Calculated properties

* ordered Hf₀.₅Zr₀.₅O₂ (Pc, #7), La_Hf defect, total magnetic moment 1 μB for q = 0 and 0 μB for q = -1: DD-r2SCAN (remark: the same atoms are lower as another defect; the host also self-traps holes; from an extrapolated curve; such barriers missed their lab check, and real ones can be far lower) ΔEb for hole capture, q = -1 (classical, from potential energy curves along the configuration coordinate) 0.00 eV, non-radiative hole-capture barrier by Marcus theory, starting from charge state -1 0.01 eV
* monoclinic ZrO2 (P21/c), As on O's site, on the O site with 3 Zr neighbours at a mean 2.09 Å, net spin 1 μB at charge +2 and 0 μB at charge +1: DFT-HSE06 (remark: it has rearranged away from the named sites; one charge is never the lowest (negative U); such barriers missed their lab check, and real ones can be far lower) classical barrier to electron trapping by the defect in charge state +2, from configuration-coordinate curves 1.57 eV, non-radiative electron-capture barrier by Marcus theory, starting from charge state +2 0.62 eV
* corundum (aluminum oxide), Re_Al defect, total magnetic moment 2 μB for q = +2 and 3 μB for q = +1: DFT-r2SCAN (remark: such barriers missed their lab check, and real ones can be far lower) ΔEb for hole capture, q = +1 (classical, from potential energy curves along the configuration coordinate) 0.03 eV, non-radiative hole-capture barrier by Marcus theory, starting from charge state +1 0.02 eV
* 2H-aluminum nitride, Sb_N defect, total magnetic moment 3 μB for q = +3 and 2 μB for q = +2: DFT-HSE06 (remark: the spin is unsure; such barriers missed their lab check, and real ones can be far lower) ΔEb for hole capture, q = +2 (classical, from potential energy curves along the configuration coordinate) 0.02 eV, non-radiative hole-capture barrier by Marcus theory, starting from charge state +2 0.01 eV
* beta-Si3N4 (P63/m), interstitial O next to interstitial O, net spin 0 μB at charge 0 and 1 μB at charge -1, in a metastable form at charge 0: DD-r2SCAN (remark: from an extrapolated curve; such barriers missed their lab check, and real ones can be far lower) ΔEb for hole capture, q = -1 (classical, from potential energy curves along the configuration coordinate) 0.18 eV
* hexagonal La2O3 (P-3m1), Ti on La's site, net spin 1 μB at charge 0 and 0 μB at charge -1, in a metastable form at charge -1: DFT-r2SCAN (remark: from an extrapolated curve; such barriers missed their lab check, and real ones can be far lower) classical barrier to electron trapping by the defect in charge state 0, from configuration-coordinate curves 0.19 eV, non-radiative electron-capture barrier by Marcus theory, starting from charge state 0 0.20 eV
* rutile SnO2 (P42/mnm), Pt on Sn's site, net spin 1 μB at charge +1 and 0 μB at charge 0: DFT-r2SCAN (remark: such barriers missed their lab check, and real ones can be far lower) classical barrier to electron trapping by the defect in charge state +1, from configuration-coordinate curves 0.25 eV, non-radiative electron-capture barrier by Marcus theory, starting from charge state +1 0.31 eV, ΔEb for hole capture, q = 0 (classical, from potential energy curves along the configuration coordinate) 0.03 eV, non-radiative hole-capture barrier by Marcus theory, starting from charge state 0 0.03 eV
* bixbyite indium(III) oxide (Ia-3, #206), Te_O defect, total magnetic moment 1 μB for q = +5 and 0 μB for q = +4: DFT-r2SCAN (remark: one charge is never the lowest (negative U); it has rearranged away from the named sites; an unsure charge correction; one charge would lose its carrier to a band; the host also self-traps holes; such barriers missed their lab check, and real ones can be far lower) ΔEb for hole capture, q = +4 (classical, from potential energy curves along the configuration coordinate) 0.26 eV, non-radiative hole-capture barrier by Marcus theory, starting from charge state +4 0.26 eV